Computed values

formula, symmetry, case, functional, remark, change of the net moment by a vacancy [μB]
CsAsS, R-3, neutral As monovacancy, r2SCAN+rVV10, -, 1
MgZrN2, P3m1, neutral N monovacancy, DFT-r2SCAN, -, 1
Y5SiS4, I4/m, neutral S monovacancy, DFT-r2SCAN, -, 0.00
BeCN2, Cmc21, neutral Be monovacancy, DFT-r2SCAN, -, 2
YHf6N9, R-3, neutral N monovacancy, DFT-PBEsol, -, 0.00
Y5NbWO12, C2, neutral W monovacancy, DFT-r2SCAN, -, 0.00
Hf2TiNb4C5, P3m1, neutral C monovacancy, DFT-r2SCAN, -, 0.00
Sr2Ag5Zn5, Pmmm, neutral Zn monovacancy, DFT-r2SCAN, -, 0.00
pyrochlore La2Ti2O7, -, neutral O monovacancy, DFT-r2SCAN, -, 0.00
Ba2MgMoO6, Fm-3m, neutral O monovacancy, DFT-r2SCAN, unsure, 0.00
Sc4InN5, I4/m, neutral N vacancy, DFT-r2SCAN, -, 0.00
LiSr4BiTe3, P4/nmm, neutral Te monovacancy, r2SCAN+rVV10, -, 0.00
Be4TiN4, C2/c, neutral N monovacancy, DFT-r2SCAN, -, 1
Lu3Hf2N5, R-3m, neutral N monovacancy, DFT-r2SCAN, -, 0.00
FeCoPt, Imm2, neutral Fe vacancy, DFT-r2SCAN, -, -2.97
MgZnSeS, P3m1, neutral Zn monovacancy, DFT-r2SCAN, -, 1.94
PdTa2O7, C2/c, neutral O monovacancy, DFT-r2SCAN, -, 0.00
Ba2SrLaRu2Nb2O12, P42/nnm, neutral O monovacancy, DFT-r2SCAN, -, 0.00
Mg9Zn3As4Te6, P3m1, neutral Te monovacancy, r2SCAN+rVV10, -, 0.00
Sc2GaSiSe4, P-3m1, neutral Se vacancy, DFT-HSE06, -, 0.00
BaLaMgAsO6, P42/mmc, neutral O monovacancy, DFT-r2SCAN, -, 0.00
Cu3HfTa3O12, P2/c, neutral O monovacancy, DFT-r2SCAN, -, -2
Mg2ZnBN3, P63/mmc, neutral N monovacancy, DFT-r2SCAN, -, 0.58
FeAlN2, I-42d, neutral Al monovacancy, DFT-r2SCAN, -, 3
Ba2FeS4, P21/m, neutral S monovacancy, r2SCAN+rVV10, -, 0.41
Mg3WO6, R3, neutral O monovacancy, DFT-r2SCAN, -, 0.00
ScMn2Co2Ni2Sb3, I-4m2, neutral Co monovacancy, DFT-r2SCAN, -, -2.61
Ca5Al2Si2N8, Pbcn, neutral N vacancy, DFT-r2SCAN, -, 1
NaSr15Ir8Ta8O48, P1, neutral O monovacancy, DFT-r2SCAN, -, 0.00
AgZn6Al17O32, P-42m, neutral O monovacancy, DFT-r2SCAN, -, 0.00
defect chalcopyrite CoGa2S4, -, neutral Ga monovacancy, DFT-r2SCAN, -, 1
MnTi3O6, I41/amd, neutral O vacancy, DFT-r2SCAN, -, 1.37